First-principles data

Task: estimate the r²SCAN result for the (110) surface of Sr2HfSiO6 (Fm-3m) (8.2 Å film).
Answer: E<sub>vac</sub> − E<sub>CBM</sub> 3.70 eV

Task: estimate the PBEsol result for the (100) facet of KAg<sub>2</sub>SbTe<sub>4</sub> (I-42m, No. 121) (18.3 Å thick film).
Answer: E<sub>vac</sub> − E<sub>CBM</sub> 4.20 eV

Q: What does PBE+D3(BJ) give for a 2D sheet of 3R-molybdenum disulfide (R3m, No. 160) (4-layer stack) (remark: doubtful)?
A: The E<sub>vac</sub> − E<sub>CBM</sub> is 4.17 eV.
Experimentally, MoS2 (P63/mmc) has an electron affinity of 4 eV.

Task: estimate the optB86b-vdW result for the (110) surface of chalcopyrite AgInSe2 (I-42d) (13.1 Å film).
Answer: E<sub>vac</sub> − E<sub>CBM</sub> 4.91 eV

Task: estimate the PBE+D3(BJ) result for a 2D sheet of TiSnS<sub>4</sub> (Cm, No. 8) (layer number N = 1).
Answer: E<sub>vac</sub> − E<sub>CBM</sub> 6.29 eV

Task: estimate the PBE result for the (11-20) facet of BiSb<sub>3</sub> (R3m, No. 160) (6.6 Å thick film).
Answer: E<sub>vac</sub> − E<sub>CBM</sub> 4.10 eV

Task: estimate the LDA result for the (110) facet of SnGe (F-43m, No. 216) (H-terminated 6.5 Å slab).
Answer: E<sub>vac</sub> − E<sub>CBM</sub> 3.34 eV

Q: What does PBEsol+D3 give for the (100) facet of rutile magnesium fluoride (11.7 Å thick film)?
A: The E<sub>vac</sub> − E<sub>CBM</sub> is 2.93 eV.

Task: estimate the PBE result for a film with its surfaces parallel to the (110) planes of SiS<sub>2</sub> (silicon disulfide) (approx. thickness 10 Å, Te instead of the outermost S).
Answer: E<sub>vac</sub> − E<sub>CBM</sub> 4.15 eV

Q: What does PBE give for the (11-20) facet of ferroelectric lithium tantalate (10.4 Å thick film)?
A: The E<sub>vac</sub> − E<sub>CBM</sub> is 3.17 eV.

Q: What does r²SCAN+D3(BJ) give for the (100) facet of Cd<sub>3</sub>SeS<sub>2</sub> (Imm2, No. 44) (10.4 Å thick film)?
A: The E<sub>vac</sub> − E<sub>CBM</sub> is 4.24 eV.

Q: What does PBE give for a 2D sheet of GeS (germanium monosulfide)?
A: The E<sub>vac</sub> − E<sub>CBM</sub> is 3.33 eV.

Q: What does PBE give for the (001) facet of CsI<sub>3</sub> (cesium triiodide) (Pnma, No. 62) (5.2 Å thick film)?
A: The E<sub>vac</sub> − E<sub>CBM</sub> is 4.00 eV.

Task: estimate the HSE06 result for a (100) film of TiO2 (about 9 Å thick).
Answer: E<sub>vac</sub> − E<sub>CBM</sub> 4.81 eV

Q: What does HSE06@PBE give for the (110) facet of zinc-blende gallium nitride (F-43m, No. 216) (8.0 Å thick film)?
A: The E<sub>vac</sub> − E<sub>CBM</sub> is 4.06 eV.
Experimentally, GaN (P63mc) has an electron affinity of 4.1 eV.

Q: What does PBE+D3(BJ) give for a 2D sheet of WMoTe<sub>4</sub> (Cm, No. 8) (layer number N = 1)?
A: The E<sub>vac</sub> − E<sub>CBM</sub> is 3.58 eV.

Task: estimate the PBE result for the (11-20) facet of SiSn (P3m1, No. 156) (H-terminated 6.4 Å slab).
Answer: E<sub>vac</sub> − E<sub>CBM</sub> 3.52 eV

Task: estimate the HSEsol result for the (101) facet of SrBaH<sub>4</sub> (P4/mmm, No. 123) (3.5 Å thick film).
Answer: E<sub>vac</sub> − E<sub>CBM</sub> 1.64 eV

Q: What does PBEsol+D3(BJ) give for the (100) surface of In2GaP3 (I-4m2) (8.1 Å film)?
A: The E<sub>vac</sub> − E<sub>CBM</sub> is 3.94 eV.

Task: estimate the AM05 result for the (10-10) facet of wurtzite boron phosphide (P6<sub>3</sub>mc, No. 186) (5.5 Å thick film).
Answer: E<sub>vac</sub> − E<sub>CBM</sub> 4.37 eV

Task: estimate the LAK result for a 2D sheet of Ge<sub>4</sub>H (chlorine replacing the outermost hydrogen).
Answer: E<sub>vac</sub> − E<sub>CBM</sub> 5.39 eV

Q: What does PW91 give for O<sub>F</sub> (1-fold site) in a sheet of VF<sub>4</sub> (vanadium tetrafluoride) (12.5% O doping)?
A: The E<sub>vac</sub> − E<sub>CBM</sub> is 7.24 eV.

Task: estimate the PBEsol result for the (11-20) facet of In<sub>2</sub>AsSb (P3m1, No. 156) (6.7 Å thick film).
Answer: E<sub>vac</sub> − E<sub>CBM</sub> 4.33 eV

Q: What does HSE06@PBE give for the (010) surface of SnSi2Ge3 (Imm2) (18.2 Å film, hydrogen-capped)?
A: The E<sub>vac</sub> − E<sub>CBM</sub> is 3.40 eV.